First-principles data

Mg₂TiIr₅B₂ (P4/mbm, tetragonal), Ag_Ir center (4-fold site), substitution level 1/20 by r2SCAN -> density of states within about 0.4 eV of the Fermi level 0.193 states/eV per atom
TaSn₂S₂Se₄ (P3m1, trigonal) by SCAN+rVV10 -> density of states within about 0.4 eV of the Fermi level 0.238 states/eV per atom
MnFe₂Ni (P4mm, tetragonal), Al_Ni center, substitution level 1/9 by r2SCAN -> density of states within about 0.4 eV of the Fermi level 0.772 states/eV per atom
MnCoSb (Fm3̄m, cubic), Bi_Sb center (site 1 of 2), substitution level 1/8 by HSE12s -> density of states within about 0.4 eV of the Fermi level 0.391 states/eV per atom, spin polarisation near the Fermi level -35.59 %, net spin moment of the cell 49.03 μB, largest spin moment on one atom 4.669 μB
Sr₃Cu₂AgZn₃ (P6̄2c, hexagonal) by r²SCAN+D3(BJ) -> density of states within about 0.4 eV of the Fermi level 0.563 states/eV per atom
Pt₂BiSb (P6̄m2, hexagonal) by vdW-DF-C09 -> density of states within about 0.4 eV of the Fermi level 0.504 states/eV per atom
NbSn4S8Se2 (P-3m1), Pb substituting for Sn (next to 3 S and 3 Se), 1 in 16 by rVV10 -> density of states within about 0.4 eV of the Fermi level 0.241 states/eV per atom
ZrPt₃Se₅Te₃ (P3m1, trigonal), neutral V_Se center (site 3 of 5), calculated in a cell of 36 atoms by r²SCAN+rVV10 -> density of states within about 0.4 eV of the Fermi level 0.333 states/eV per atom
MnCo2Ge (Fm-3m) by LDA -> density of states within about 0.4 eV of the Fermi level 0.503 states/eV per atom, spin polarisation near the Fermi level 32.54 %, largest spin moment on one atom 2.879 μB [experimental value: ordered moment 3.61 μB (for Mn, spin moment, neutron scattering)]
SrHfP2 (R3m), neutral Li interstitial, 28-atom cell by r²SCAN+rVV10+SOC -> density of states within about 0.4 eV of the Fermi level 0.181 states/eV per atom
NbWCo₄ (P3̄m1, trigonal), neutral W_Nb center, calculated in a cell of 36 atoms by r2SCAN -> density of states within about 0.4 eV of the Fermi level 1.405 states/eV per atom
Mg6Ga5N (R-3c), neutral Mg interstitial, 24-atom cell by r²SCAN+SOC -> density of states within about 0.4 eV of the Fermi level 0.291 states/eV per atom
Ca₂MgCu₃As₄ (P4̄m2, tetragonal) by PBEsol -> density of states within about 0.4 eV of the Fermi level 0.137 states/eV per atom
MgPt₆Pd (Fm3̄m, cubic), Li_Mg center, substitution level 1/4 by PBEsol -> density of states within about 0.4 eV of the Fermi level 0.977 states/eV per atom
SrNi₂Al₉ (P6/mmm, hexagonal), neutral V_Al center (10-fold site), calculated in a cell of 24 atoms by rSCAN -> density of states within about 0.4 eV of the Fermi level 0.256 states/eV per atom
Nb₂NiSi₂ (Immm, orthorhombic), neutral V_Nb center, calculated in a cell of 35 atoms by PBEsol -> density of states within about 0.4 eV of the Fermi level 0.433 states/eV per atom
Y₂CuO₄ (I4/mmm, tetragonal) by PBEsol -> density of states within about 0.4 eV of the Fermi level 0.114 states/eV per atom
Hf₅BN₄ (I4/m, tetragonal), Se_N center, substitution level 1/12 by PBEsol -> density of states within about 0.4 eV of the Fermi level 0.269 states/eV per atom
Zr₃Ta₅C₈ (Cm, monoclinic), neutral Zr_Ta center (site 3 of 5), calculated in a cell of 48 atoms by r2SCAN -> density of states within about 0.4 eV of the Fermi level 0.255 states/eV per atom
TaW3GeSi7 (P4mm) by HSE06 -> density of states within about 0.4 eV of the Fermi level 0.197 states/eV per atom, shear modulus (Hill average) 170.7 GPa, Young's modulus (Hill average) 408.4 GPa, elastic constant C11 487.1 GPa, elastic constant C12 59.08 GPa, elastic constant C13 99.76 GPa
PdPtSn (P6̄2m, hexagonal), Zn_Sn center (next to 6 Pd and 3 Pt), substitution level 1/9 by HSE06 -> density of states within about 0.4 eV of the Fermi level 0.260 states/eV per atom
ScSb (P63/mmc), neutral Sb vacancy (site 1 of 2), 32-atom cell by PBEsol -> density of states within about 0.4 eV of the Fermi level 0.399 states/eV per atom
WZnAl₂ (I4/mmm, tetragonal) by PBEsol -> density of states within about 0.4 eV of the Fermi level 0.104 states/eV per atom
V₃Rh (Pm3̄n, cubic) by r2SCAN -> density of states within about 0.4 eV of the Fermi level 0.866 states/eV per atom
TiMo₃Se₂Te₆ (P3m1, trigonal) by rVV10 -> density of states within about 0.4 eV of the Fermi level 0.313 states/eV per atom
D022 NbAl₃ (I4/mmm, tetragonal) by HISS -> density of states within about 0.4 eV of the Fermi level 0.113 states/eV per atom
AgAl₅ (P3m1, trigonal), neutral Alᵢ center, calculated in a cell of 48 atoms by HSE06 -> density of states within about 0.4 eV of the Fermi level 0.328 states/eV per atom
Ta₂Nb₃VN₆ (P6̄m2, hexagonal), Sn_Nb center (site 2 of 2), substitution level 1/12 by PBEsol -> density of states within about 0.4 eV of the Fermi level 0.291 states/eV per atom
NiGa4Al (I4/mcm) by HSE06 (remark: doubtful) -> density of states within about 0.4 eV of the Fermi level 0.164 states/eV per atom
Hf6CoP2 (P31m), Ti substituting for Hf (11-fold site), 1 in 36 by r2SCAN -> density of states within about 0.4 eV of the Fermi level 0.660 states/eV per atom
orthorhombic WP₂, Li_W center, Li doping level: 8.33% by r2SCAN -> density of states within about 0.4 eV of the Fermi level 0.204 states/eV per atom
Pd₉Ni₂Au (P4/mmm, tetragonal) by r2SCAN -> density of states within about 0.4 eV of the Fermi level 1.147 states/eV per atom, spin polarisation near the Fermi level -50.31 %, largest spin moment on one atom 1.104 μB